{"formula": "hexagonal KSnSb", "sg": "P6₃mc", "xc": "DFT-LDA", "ΔH_f [eV/atom]": -0.4}
{"formula": "triclinic ordered YTa₀.₅Nb₀.₅O₄", "sg": "P1̄", "case": "(2+2) SL", "xc": "GGA-PBEsol", "ΔH_f [eV/atom]": -3.3}
{"formula": "TiWCo4Al2", "sg": "P4/mmm", "case": "2 + 2 superlattice", "xc": "rSCAN", "remark": "doubtful: it includes the strain energy of another functional's geometry", "ΔH_f [eV/atom]": -0.3}
{"formula": "hexagonal MgCuO₂", "sg": "P6̄m2", "xc": "SevenNet-0 (machine-learned potential)", "ΔH_f [eV/atom]": -1.6}